Relaxed structures from a DFT study of gaseous VH(OEt)3; name: triethoxohydridovanadium

They can include metastable forms and fragments. An ion may have rearranged or come apart. Learned potentials proposed many of the starting structures.

The neutral form of VH(OEt)3 (6 C, 16 H, 3 O and 1 V atoms, doublet), relaxed in ωB97X-D3(BJ):
26
pbc="F F F"
V 0.892 -0.235 -0.24
H -0.244 -1.261 -0.79
C -0.444 1.376 -3.277
C 0.468 1.89 -2.175
O 1.212 0.833 -1.587
H 0.141 0.859 -4.052
H -1.18 0.665 -2.871
H -0.986 2.213 -3.747
H -0.116 2.403 -1.39
H 1.193 2.617 -2.579
C -2.383 1.041 0.43
C -1.399 0.434 1.416
O -0.057 0.619 0.996
H -2.183 2.116 0.295
H -3.418 0.925 0.79
H -2.301 0.544 -0.55
H -1.504 0.913 2.406
H -1.608 -0.642 1.549
C 1.127 -2.238 2.401
C 2.351 -2.13 1.505
O 2.149 -1.266 0.401
H 0.86 -1.255 2.818
H 0.264 -2.621 1.832
H 1.325 -2.929 3.236
H 2.627 -3.121 1.105
H 3.217 -1.752 2.076

The cation of VH(OEt)3 (6 C, 16 H, 3 O and 1 V atoms, charge +1, triplet), relaxed in ωB97X-D3(BJ):
26
pbc="F F F"
V 0.307 -0.646 0.142
H 2.031 -2.453 1.132
C -0.862 0.746 -3.104
C 0.5 0.125 -2.864
O 0.638 -0.285 -1.502
H -1.667 0.024 -2.891
H -1.005 1.636 -2.472
H -0.952 1.056 -4.156
H 1.313 0.838 -3.073
H 0.655 -0.768 -3.49
C -3.302 0.199 0.455
C -2.392 -0.17 1.61
O -1.069 -0.444 1.146
H -2.936 1.099 -0.063
H -4.315 0.409 0.829
H -3.371 -0.627 -0.271
H -2.317 0.648 2.344
H -2.747 -1.071 2.134
C 2.554 0.719 1.736
C 2.889 -0.75 1.837
O 1.863 -1.501 1.097
H 2.569 1.065 0.689
H 1.576 0.942 2.194
H 3.31 1.303 2.283
H 2.87 -1.108 2.877
H 3.86 -0.986 1.38

The anion of VH(OEt)3 (6 C, 16 H, 3 O and 1 V atoms, charge -1, triplet), relaxed in ωB97X-D3(BJ):
26
pbc="F F F"
V 0.202 0.75 -0.05
H -0.255 -0.9 0.066
C 1.955 -1.001 -2.599
C 0.712 -0.136 -2.807
O 0.62 0.886 -1.866
H 2.864 -0.377 -2.632
H 1.907 -1.483 -1.609
H 2.037 -1.787 -3.373
H -0.184 -0.791 -2.779
H 0.746 0.306 -3.828
C -3.315 0.603 -0.531
C -2.611 1.036 0.755
O -1.364 1.604 0.505
H -3.423 1.461 -1.215
H -4.318 0.186 -0.324
H -2.711 -0.166 -1.041
H -3.253 1.775 1.286
H -2.526 0.156 1.426
C 1.149 -0.388 3.185
C 2.094 -0.183 2.001
O 1.645 0.814 1.137
H 1.02 0.558 3.738
H 0.16 -0.707 2.817
H 1.533 -1.156 3.882
H 2.213 -1.152 1.47
H 3.102 0.09 2.386

The neutral form of V(OEt)3 (6 C, 15 H, 3 O and 1 V atoms, triplet), relaxed in ωB97X-D3(BJ):
25
pbc="F F F"
V 0.78 -0.636 0.79
C 1.772 0.396 -2.66
C 2.383 0.921 -1.369
O 1.657 0.499 -0.244
H 1.737 -0.705 -2.651
H 2.365 0.718 -3.531
H 0.745 0.774 -2.782
H 2.409 2.026 -1.378
H 3.428 0.573 -1.27
C -1.004 1.637 2.267
C -0.305 0.67 3.214
O 0.454 -0.295 2.525
H -0.27 2.159 1.631
H -1.711 1.101 1.612
H -1.574 2.396 2.827
H 0.363 1.23 3.894
H -1.051 0.153 3.846
C -1.859 -1.068 -1.136
C -1.238 -2.342 -0.577
O -0.059 -2.089 0.148
H -2.136 -0.378 -0.322
H -2.771 -1.293 -1.712
H -1.15 -0.55 -1.801
H -1.003 -3.038 -1.403
H -1.961 -2.858 0.082

The cation of V(OEt)3 (6 C, 15 H, 3 O and 1 V atoms, charge +1, doublet), relaxed in ωB97X-D3(BJ):
25
pbc="F F F"
V -0.009 0.007 0.003
C 2.341 2.461 -1.235
C 1.891 1.266 -2.048
O 0.958 0.457 -1.305
H 1.489 3.107 -0.973
H 3.05 3.058 -1.828
H 2.851 2.144 -0.313
H 2.726 0.599 -2.313
H 1.37 1.557 -2.972
C -1.401 0.326 3.317
C -0.443 1.338 2.728
O -0.04 0.956 1.398
H -2.318 0.247 2.712
H -0.933 -0.667 3.392
H -1.689 0.644 4.33
H -0.893 2.338 2.632
H 0.486 1.428 3.311
C -0.894 -2.812 -2.067
C -1.492 -2.581 -0.696
O -0.953 -1.389 -0.09
H -1.117 -1.973 -2.744
H -1.325 -3.725 -2.503
H 0.197 -2.946 -2.007
H -1.271 -3.402 0.003
H -2.583 -2.436 -0.731

The anion of V(OEt)3 (6 C, 15 H, 3 O and 1 V atoms, charge -1, quartet), relaxed in ωB97X-D3(BJ):
25
pbc="F F F"
V -0.101 -1.646 0.359
C 2.223 0.173 -1.304
C 1.508 -0.948 -2.067
O 0.936 -1.895 -1.235
H 1.509 0.73 -0.675
H 2.712 0.887 -1.993
H 2.987 -0.254 -0.633
H 2.249 -1.431 -2.746
H 0.748 -0.482 -2.739
C 0.009 1.094 2.343
C 1.132 0.059 2.483
O 0.787 -1.189 1.996
H -0.24 1.252 1.28
H -0.904 0.731 2.842
H 0.295 2.067 2.784
H 2.041 0.461 1.974
H 1.404 -0.011 3.563
C -2.131 0.413 -1.404
C -2.71 -0.278 -0.164
O -1.997 -1.4 0.218
H -1.107 0.771 -1.204
H -2.748 1.276 -1.715
H -2.07 -0.302 -2.241
H -3.769 -0.551 -0.383
H -2.763 0.474 0.66

The neutral form of VH(OEt)2 (4 C, 11 H, 2 O and 1 V atoms, triplet), relaxed in ωB97X-D3(BJ):
18
pbc="F F F"
V -1.027 -0.753 0.949
H -2.104 -1.584 1.899
C -1.039 2.762 -0.571
C -2.226 1.833 -0.361
O -1.839 0.644 0.276
H -1.358 3.692 -1.068
H -0.275 2.278 -1.2
H -0.578 3.025 0.394
H -2.997 2.326 0.258
H -2.694 1.581 -1.329
C 2.297 -1.866 -0.622
C 1.801 -2.107 0.796
O 0.506 -1.598 0.978
H 2.329 -0.788 -0.844
H 1.631 -2.352 -1.352
H 3.311 -2.276 -0.751
H 1.785 -3.188 1.021
H 2.477 -1.629 1.528

The cation of VH(OEt)2 (4 C, 11 H, 2 O and 1 V atoms, charge +1, doublet), relaxed in ωB97X-D3(BJ):
18
pbc="F F F"
V -1.342 -1.028 1.131
H -0.884 -0.121 2.36
C -0.79 2.193 -0.482
C -2.002 1.322 -0.726
O -1.952 0.141 0.112
H -0.857 3.086 -1.122
H 0.14 1.661 -0.737
H -0.744 2.524 0.566
H -2.944 1.827 -0.467
H -2.064 0.957 -1.762
C 2.042 -0.964 -0.198
C 1.414 -2.181 0.445
O 0.053 -1.895 0.848
H 2.07 -0.116 0.503
H 1.498 -0.672 -1.109
H 3.077 -1.204 -0.484
H 1.35 -3.038 -0.241
H 1.937 -2.491 1.362

The anion of VH(OEt)2 (4 C, 11 H, 2 O and 1 V atoms, charge -1, quartet), relaxed in ωB97X-D3(BJ):
18
pbc="F F F"
V 0.758 -1.487 -0.955
H 1.105 -1.021 -2.64
C -2.22 0.201 -0.294
C -2.246 -1.222 -0.859
O -1.072 -1.916 -0.625
H -2.02 0.177 0.79
H -3.178 0.727 -0.465
H -1.413 0.781 -0.773
H -3.11 -1.762 -0.405
H -2.468 -1.159 -1.949
C 1.519 1.241 1.489
C 2.46 0.471 0.558
O 2.018 -0.818 0.31
H 1.897 2.258 1.703
H 0.52 1.328 1.032
H 1.404 0.7 2.444
H 2.574 1.052 -0.386
H 3.472 0.449 1.025
